DFT results

Na$_3$BaSr$_2$AsSb$_2$ (Amm2, #38) / r²SCAN / formation energy from the elements: -1.04 eV per atom
ordered Cs$_{0.5}$K$_{0.375}$Rb$_{0.125}$CdSb$_{0.5}$As$_{0.5}$ (P1, #1) / r²SCAN / formation energy from the elements: -0.52 eV per atom
HfWTi$_2$O$_8$ (P$\bar{4}$m2, #115) / r²SCAN / formation energy from the elements: -3.03 eV per atom
TiTaPtAl$_3$ (Amm2, #38) / PET-OMAD-S (machine-learned potential) / formation energy from the elements: -0.54 eV per atom
CsRbGeCl$_3$Br (Amm2, #38) / r²SCAN / formation energy from the elements: -1.66 eV per atom
ZrTiAg (P4/nmm, #129) / HSE06 (remark: doubtful: it includes the strain energy of another functional's geometry) / formation energy from the elements: -0.05 eV per atom
LaCuRhGe$_2$ (I$\bar{4}$m2, #119) / r²SCAN+SOC (remark: doubtful: it includes the strain energy of another functional's geometry) / formation energy from the elements: -0.71 eV per atom
Au$_3$TaSeS$_3$ (R3m, #160) / HSE06 / formation energy from the elements: -0.43 eV per atom
NiSeS (R-3m) / r²SCAN+D3(BJ) / formation energy from the elements: -0.36 eV per atom
MnCo$_3$Al$_4$ (P4/mmm, #123) / PBEsol / formation energy from the elements: -0.52 eV per atom
PbGe$_2$Br$_6$ (C2/m, #12) / rVV10 / formation energy from the elements: -0.97 eV per atom
Mg$_2$YAs$_2$ (P$\bar{3}$m1, #164) / BEEF-vdW (remark: doubtful: it includes the strain energy of another functional's geometry) / formation energy from the elements: -0.83 eV per atom